Computed values

Bi4Cr3RhO12 (space group R3) by r2SCAN+U → formation energy -1.67 eV/atom
monoclinic bismuth manganese titanium oxide Bi2MnTiO6 (space group #7) by r2SCAN+U → bulk modulus B_0 60 GPa
Al2Ti3Si2O13 (space group P31m) by a fit to the RPA's screening (on r2SCAN's bands) → screening parameter μ 1.39 Å⁻¹
rhombohedral GeAs (space group #160) by r2SCAN+rVV10 → volumetric mass density 5.08 g cm⁻³, decomposition energy (negative if stable) 20 meV atom⁻¹, cohesive energy 3.60 eV/atom; vs measured: GeAs (tetragonal high-pressure phase (distorted NaCl), quenched, I4mm): density = 6.1 g/cm³ (X-ray density)
C40 NbSi2 (21-31) by r2SCAN → surface energy γ 2.18 J/m2
Cu3GaSe4 (space group Pmn21) by r2SCAN → √⟨v_F²⟩ 3.19 10⁵ m/s, a-axis plasma frequency 2.87 eV, plasma frequency along the b axis 2.54 eV, c-axis plasma frequency 3.15 eV
LiIn2Al3S8 (space group Imm2) by G0W0@r2SCAN (with r2SCAN's spin-orbit coupling added) → calculated lowest direct G₀W₀ quasiparticle gap including SOC 2.77 eV, calculated G0W0+SOC direct–fundamental gap difference 0.00 eV
orthorhombic CdHg2Se2S (space group #36) by Meep, on r2SCAN+rVV10 with the gap of HSE06 → WGP extinction ratio at 365 nm 13.9 dB, wire-grid transmittance T at λ = 365 nm 75 %
AgBe3AlO5 (space group R3m) by r2SCAN → bulk modulus B_0 203 GPa
tetragonal Mo-Cu-In compound Mo2CuIn8 (space group #123) by r2SCAN → volumetric mass density 7.52 g cm⁻³, decomposition energy (negative if stable) 21 meV atom⁻¹, cohesive energy 3.16 eV/atom, N(E_F) 0.23 per eV per atom
hexagonal sodium gallium tin nitride NaGaSnN2 (space group #186) by HSE06 → formation energy -0.16 eV/atom
Na2SnS3 (space group C2/m) by r2SCAN → bulk modulus B_0 44 GPa
hexagonal tantalum beryllium boride TaBeB (20-23) (space group #194) by r2SCAN → surface energy γ 3.65 J/m2
rhombohedral ScSbO3 (space group #148) by HSE06 → calculated minimum direct band gap 4.92 eV
monoclinic NaK2SbSeS3 (space group #8) by r2SCAN → electronic part of the relative permittivity (ε_el) 4.14
rhombohedral Cd2SeS (space group #160) by r2SCAN → volumetric mass density 5.15 g cm⁻³, decomposition energy (negative if stable) 9 meV atom⁻¹, cohesive energy 2.68 eV/atom
cubic Ta-V-Mn compound TaVMn2 (space group #225) by r2SCAN → volume per atom 12.9 Å³ per atom
hexagonal hafnium beryllium carbide HfBeC (space group #194) by r2SCAN → shear modulus 216 GPa, Young's modulus 492 GPa
cubic iridium platinum beryllium silicide Ir8Pt8BeSi7 (311) (space group #216) by r2SCAN → surface energy γ 2.37 J/m2
tetragonal Na7SBr2 (space group #123) by r2SCAN+rVV10 → minimum plasma energy over polarizations 1.37 eV, ω_p,mid/ω_p,max (principal values) 1, solar absorptance of a flat surface 43 %, T_vis (daylight, 10 nm thick film) 91 %, plasmonic figure of merit −ε′/ε″ at 633 nm 1.12, power reflection coefficient at 633 nm 71 %
monoclinic AuCuAs2Te2 (110) (space group #9) by r2SCAN (remark: may be polar) → surface energy γ 0.29 J/m2
orthorhombic lithium palladium hydride LiPd3H4 (110) (space group #55) by PBEsol → surface energy γ 0.87 J/m2
Cu4TiSe4 (space group P-43m), temperature: 300 by Boltzmann equation in r2SCAN → mean κ_lat at T = 300 K obtained by solving the phonon Boltzmann equation with r2SCAN force constants 3.30 W/m-K, lowest principal lattice thermal conductivity at 300 K from the phonon Boltzmann equation with r2SCAN force constants 3.30 W/m-K, κ_L,max/κ_L,min at 300 K (r2SCAN, BTE) 1.00, average frequency-normalised phonon linewidth at 300 K (Boltzmann transport, r2SCAN) 3.17 %, fractional contribution of intermode tunnelling to κ_ph at T = 300 K from the phonon Boltzmann equation in r2SCAN 3.17 %
BaZn2Sb2 (space group Pnma), (111) surface by r2SCAN+rVV10 → surface energy γ 0.69 J/m2